clean InP(110), neutral Be atom on In's site, 1.47 nm² cell by HSE06-D3(BJ)//r²SCAN+rVV10 (remark: r2SCAN+rVV10 missed its lab check; its electronic state is in doubt; may include the trapping of the dopant's carrier) => surface segregation energy from the 6th atomic layer, negative if favorable -0.40 eV, E(layer 2) − E(layer 6) -0.41 eV, segregation energy from the sixth atomic layer to the third atomic layer, negative if favourable -0.07 eV, E_seg, 6th → 4th layer (negative if favorable) -0.04 eV
zinc-blende AlAs (F-43m, no. 216), C-Te pair (C_As–Te_As), charge 0, Cs symmetry, local vibrational mode: the 4th highest of 13 found about its light atoms, mostly of atoms other than the defect's C by DFT (r2SCAN) (remark: further local modes may be missing; may lie within the host's longitudinal optical band) => mode frequency (harmonic) 417 cm-1
diamond cubic Si (Fd-3m, no. 227), Zn-Li pair (Zn_Si–Liᵢ), charge 0, spin 1/2, about C1 symmetry, nucleus: Si with 4 Si at 2.36 to 2.37 Å, 5.91 Å from the atom with the most spin by PBEsol on HSE06 geometries (remark: probably depends on the cell's size) => Voronoi atomic spin population ρ 0.026 electrons
post-reaction complex of the silylation NbBr₅ + Si₂Cl₆ → Nb(SiCl₃)Br₄ + SiBrCl₃ in the gas phase, spin-zero state by ωB97X-D3(BJ) => distance between the Si and Br atoms that become bonded in the reaction 2.19 Å, bond order (Mayer) of the Si–Br bond formed on going from reactants to products 1.18